Computed values

rhombohedral YRbSeTe (R3m, rhombohedral) | GGA-PBEsol | elastic stiffness coefficient c13: 20.99 GPa | elastic stiffness coefficient c33: 59.66 GPa | elastic stiffness coefficient c44: 22.35 GPa | Poisson's ratio from the Hill-averaged bulk and shear moduli: 0.248 | vL (polycrystal): 3.575 km/s | isotropic aggregate VS: 2.070 km/s
KLi2As (R-3m) | vdW-DF2 | elastic stiffness coefficient c13: 0.41 GPa | elastic stiffness coefficient c33: 31.70 GPa | elastic stiffness coefficient c44: 5.08 GPa | Poisson's ratio from the Hill-averaged bulk and shear moduli: 0.219
TiIrRhIn (I-4m2) | GGA-PBEsol | elastic stiffness coefficient c13: 176.6 GPa | elastic stiffness coefficient c33: 315.1 GPa | elastic stiffness coefficient c44: 106.8 GPa | directionally averaged bare plasma frequency: 4.655 eV | ħω_p,c: 7.497 eV | ⟨ρλ⟩ (orientational average): 14.99 10⁻¹⁶ Ω m²
rhombohedral ScRbC₂O₆ (R-3, rhombohedral) | HSE | elastic stiffness coefficient c13: 32.26 GPa | elastic stiffness coefficient c33: 36.93 GPa | elastic stiffness coefficient c44: 13.97 GPa | Poisson's ratio from the Hill-averaged bulk and shear moduli: 0.281 | vL (polycrystal): 5.078 km/s | isotropic aggregate VS: 2.802 km/s
rhombohedral Ca₃Sr₃SiS₈ (R-3m, rhombohedral) | GGA-PBEsol | elastic stiffness coefficient c13: 34.64 GPa | elastic stiffness coefficient c33: 98.75 GPa | elastic stiffness coefficient c44: 39.92 GPa | Poisson's ratio from the Hill-averaged bulk and shear moduli: 0.239 | vL (polycrystal): 5.778 km/s | isotropic aggregate VS: 3.385 km/s
hexagonal Ni₂W (P6/mmm, hexagonal) | HISS | elastic stiffness coefficient c13: 147.4 GPa | elastic stiffness coefficient c33: 641.7 GPa | elastic stiffness coefficient c44: 60.81 GPa | Poisson's ratio from the Hill-averaged bulk and shear moduli: 0.347 | vL (polycrystal): 5.536 km/s | isotropic aggregate VS: 2.682 km/s
hexagonal Nb₂Hf (P-6m2, hexagonal) | HSE | elastic stiffness coefficient c13: 85.54 GPa | elastic stiffness coefficient c33: 301.9 GPa | elastic stiffness coefficient c44: 7.99 GPa | Poisson's ratio from the Hill-averaged bulk and shear moduli: 0.408
tetragonal K₂TeBr₄I₂ (I4/m, tetragonal) | HSE | elastic stiffness coefficient c13: 7.12 GPa | elastic stiffness coefficient c33: 17.31 GPa | elastic stiffness coefficient c44: 5.35 GPa | Poisson's ratio from the Hill-averaged bulk and shear moduli: 0.282 | vL (polycrystal): 1.885 km/s | isotropic aggregate VS: 1.038 km/s
tetragonal FeTi₄S₄ (I4/m, tetragonal) | GGA-PBEsol | elastic stiffness coefficient c13: 72.60 GPa | elastic stiffness coefficient c33: 203.6 GPa | elastic stiffness coefficient c44: 88.36 GPa | maximum zone-centre vibrational frequency of the computational cell: 387.4 cm⁻¹ | largest on-site spin moment: 1.978 Bohr magnetons | alloy formation enthalpy from the I4/m parent compounds Ti₅S₄ and Fe₅S₄: -124.3 meV/atom
tetragonal InPt₂Mg (I4/mmm, tetragonal) | HSE | elastic stiffness coefficient c13: 128.6 GPa | elastic stiffness coefficient c33: 220.2 GPa | elastic stiffness coefficient c44: 78.99 GPa | Poisson's ratio from the Hill-averaged bulk and shear moduli: 0.314 | vL (polycrystal): 4.238 km/s | isotropic aggregate VS: 2.207 km/s
trigonal RhKS₂ (P-3m1, trigonal) | GGA-PBEsol | elastic stiffness coefficient c13: 39.80 GPa | elastic stiffness coefficient c33: 111.6 GPa | elastic stiffness coefficient c44: 31.62 GPa | Poisson's ratio from the Hill-averaged bulk and shear moduli: 0.279 | vL (polycrystal): 5.321 km/s | isotropic aggregate VS: 2.948 km/s
tetragonal HgCu₂SiS₄ (I-42m, tetragonal) | GGA-PBEsol | elastic stiffness coefficient c13: 71.02 GPa | elastic stiffness coefficient c33: 104.9 GPa | elastic stiffness coefficient c44: 39.40 GPa | Poisson's ratio from the Hill-averaged bulk and shear moduli: 0.340 | vL (polycrystal): 4.837 km/s | isotropic aggregate VS: 2.379 km/s
rhombohedral IrBaAs₂ (R-3m, rhombohedral) | GGA-PBEsol | elastic stiffness coefficient c13: 64.73 GPa | elastic stiffness coefficient c33: 98.56 GPa | elastic stiffness coefficient c44: 48.88 GPa | directionally averaged bare plasma frequency: 4.186 eV | unscreened plasma energy in the basal plane: 4.639 eV | ħω_p,c: 3.087 eV
AgAlTe2 (P42/m) | GGA-PBEsol | elastic stiffness coefficient c13: 2.68 GPa | elastic stiffness coefficient c33: 25.86 GPa | elastic stiffness coefficient c44: 0.48 GPa | Poisson's ratio from the Hill-averaged bulk and shear moduli: 0.353
tetragonal Ga₂Sr₃O₆ (I4/mmm, tetragonal) | LDA | elastic stiffness coefficient c13: 72.06 GPa | elastic stiffness coefficient c33: 235.6 GPa | elastic stiffness coefficient c44: 63.01 GPa | Poisson's ratio from the Hill-averaged bulk and shear moduli: 0.300
rhombohedral Sn₃PtS₈ (R-3m, rhombohedral) | GGA-PBEsol | elastic stiffness coefficient c13: 20.56 GPa | elastic stiffness coefficient c33: 104.0 GPa | elastic stiffness coefficient c44: 27.11 GPa | Poisson's ratio from the Hill-averaged bulk and shear moduli: 0.227 | vL (polycrystal): 4.028 km/s | isotropic aggregate VS: 2.394 km/s
rhombohedral AlZnSbTe (R3m, rhombohedral) | GGA-PBEsol | elastic stiffness coefficient c13: 28.33 GPa | elastic stiffness coefficient c33: 98.25 GPa | elastic stiffness coefficient c44: 23.43 GPa | Poisson's ratio from the Hill-averaged bulk and shear moduli: 0.280 | vL (polycrystal): 4.173 km/s | isotropic aggregate VS: 2.307 km/s
tetragonal Ni₂PtPd (P4/mmm, tetragonal) | HSE | elastic stiffness coefficient c13: 153.0 GPa | elastic stiffness coefficient c33: 231.9 GPa | elastic stiffness coefficient c44: 128.3 GPa | largest on-site spin moment: 1.302 Bohr magnetons | Poisson's ratio from the Hill-averaged bulk and shear moduli: 0.359 | vL (polycrystal): 4.390 km/s
In2Ga2S3Se (P3m1) | LDA | elastic stiffness coefficient c13: 13.12 GPa | elastic stiffness coefficient c33: 40.76 GPa | elastic stiffness coefficient c44: 9.14 GPa | Poisson's ratio from the Hill-averaged bulk and shear moduli: 0.270
KHBr2 (R-3m) | GGA-PBEsol | elastic stiffness coefficient c13: 9.19 GPa | elastic stiffness coefficient c33: 20.23 GPa | elastic stiffness coefficient c44: 1.15 GPa | Poisson's ratio from the Hill-averaged bulk and shear moduli: 0.427 | vL (polycrystal): 2.291 km/s | isotropic aggregate VS: 0.816 km/s
rhombohedral Be₂HgCd₂Se₅ (R3m, rhombohedral) | GGA-PBEsol | elastic stiffness coefficient c13: 40.79 GPa | elastic stiffness coefficient c33: 131.0 GPa | elastic stiffness coefficient c44: 17.75 GPa | Poisson's ratio from the Hill-averaged bulk and shear moduli: 0.341 | vL (polycrystal): 3.748 km/s | isotropic aggregate VS: 1.843 km/s
trigonal MoNaCsCl₆ (P312, trigonal) | GGA-PBEsol | elastic stiffness coefficient c13: 8.87 GPa | elastic stiffness coefficient c33: 14.79 GPa | elastic stiffness coefficient c44: 5.93 GPa | largest on-site spin moment: 1.427 Bohr magnetons | Poisson's ratio from the Hill-averaged bulk and shear moduli: 0.378 | vL (polycrystal): 2.484 km/s
trigonal Zn₄CdMgTe₆ (P3m1, trigonal) | GGA-PBEsol | elastic stiffness coefficient c13: 28.46 GPa | elastic stiffness coefficient c33: 83.67 GPa | elastic stiffness coefficient c44: 15.80 GPa | Poisson's ratio from the Hill-averaged bulk and shear moduli: 0.318 | vL (polycrystal): 3.613 km/s | isotropic aggregate VS: 1.868 km/s
rhombohedral NiCaSi₂ (R3m, rhombohedral) | GGA-PBEsol | elastic stiffness coefficient c13: 45.85 GPa | elastic stiffness coefficient c33: 107.7 GPa | elastic stiffness coefficient c44: 41.53 GPa | directionally averaged bare plasma frequency: 4.021 eV | unscreened plasma energy in the basal plane: 4.424 eV | ħω_p,c: 3.060 eV